1. t-Hf₀.₅Zr₀.₅O₂ (101) slab in vacuum (P42/nmc, 5 cation layers), hkl for a 3.6 × 3.6 × 5.2 Å cell, Hf/Zr planes alternating, 1 × (O → 2 F) per face per 45 Å²: PBEsol on r2SCAN+rVV10 geometries (remark: not checked against measurements; the bare film is only metastable) energy change from the bare film (per O replaced by 2 F, taking up HF and giving off H2O, negative if favorable) -2.376 eV
2. unsupported 6-cation-layer HfO₂ (100) slab cleaved from the antipolar Pbca phase, reference cell for hkl: 10.0 × 5.2 × 5.0 Å, adsorbate loading per face: 2 HF per 26 Å²: r2SCAN on r2SCAN+rVV10 geometries (remark: not checked against measurements; the bare film is only metastable) energy change from the bare film (per HF taken up, negative if favorable) -2.492 eV